DFT results

Compound & Case & Functional & Remark & Result \\
\hline
pristine RuAl (110) facet & C atom (in C5H5Mg; bonded to H, 2 C and Mg; one of 5 alike) of reacted MgCp2 (split into C5H5Mg (on Al and Ru) and C5H5 (on Ru)), adsorbed at an areal density of 1.00/nm² & r2SCAN ΔSCF on r2SCAN+rVV10 geometries & not checked against measurements; other products may be lower & initial-state part of the C 1s shift (relative to C bonded to H, 2 C and Mg in gaseous MgCp2, after adding the adsorbate-free surface's work function) 0.69 eV \\
sinoite (disilicon dinitride oxide) & nitrogen monovacancy paired with a silicon monovacancy (V(N)–V(Si)), charge 0, spin 1/2, about C1 symmetry, nucleus: Si with 1 O at 1.62 Å and 3 N at 1.72 to 1.74 Å, 4.26 Å from the atom with the most spin & r2SCAN on HSE06 geometries & - & integrated spin magnetization in the atom's Voronoi volume 0.000 electrons \\
gas-phase reaction Al(N(CH3)2)2(EtCp) → Al(N(CH3)2)(EtCp) + N(CH3)2 & - & a collision-limit estimate on ωB97M-V//PBE0-D3(BJ) with Lindemann falloff & not checked against measurements & log10 of the upper limit to the rate constant in s⁻¹ at 300 °C in 100 Pa of N₂ -12.8 \\
aqueous reaction of water with the GeO₂ model cluster GeCl(OH)₂-OGeH₃ that breaks the Ge–O bond & pure water, 3 explicit water molecules added, via the associative pathway & B3LYP-D4/C-PCM & this method missed its lab check & G(top) − G(bottom) at 25 °C for the two points that set the ωB97M-V barrier 29.8 kJ/mol \\